{"formula": "reaction Mo(CH2CHCH2)Cp(CO)2* + O* → Mo(CH2CCH2)Cp(CO)2* + OH* on Mo(321)", "xc": "rev-vdW-DF2", "remark": "this method missed its lab check; the barrier may be far too high, as the path may not begin at the reactant's lowest pose; only an estimate, as no saddle converged", "activation barrier from the separately adsorbed reactants [eV]": 1.81}
{"formula": "reaction ScHI2* + H* → ScI2* + H2* on the Al/Sc-terminated Al3Sc(111) surface", "xc": "rev-vdW-DF2", "remark": "this method missed its lab check; the saddle is only one stage's, and another may be higher; DFT didn't follow the whole path", "activation barrier from the separately adsorbed reactants [eV]": 0.78}
{"formula": "Langmuir–Hinshelwood step CH* + O* → C* + OH* on Cu(111)", "xc": "rev-vdW-DF2", "remark": "this method missed its lab check", "activation barrier from the separately adsorbed reactants [eV]": 1.70}
{"formula": "reaction Si3H8* + Cl* → SiH3SiH2SiH2* + HCl* on Mo/Si-terminated tetragonal MoSi2(110)", "xc": "RPBE//rev-vdW-DF2", "remark": "an adsorbate has partly split", "activation barrier from the separately adsorbed reactants [eV]": 1.15}